Calculated properties

Q: What does r2SCAN with HSE06 band edges give for the AlGaSb2(110)–Pt interface (remark: this method failed a lab check: a barrier's change between two contacts on one III–V crystal; this method failed a lab check: a barrier's change between two nitrides or other such compounds on Si or Ge)?
A: The hole injection barrier is 0.31 eV.

In the lab, CuN3 (I41/a) shows a band gap of 4.17 eV.
Q: What does r2SCAN with independent particles and G0W0's gap, where absorption reaches 1 per μm give for CuN3 (space group I41/a) (on the r2SCAN structure)?
A: The calculated optical energy gap is 2.83 eV.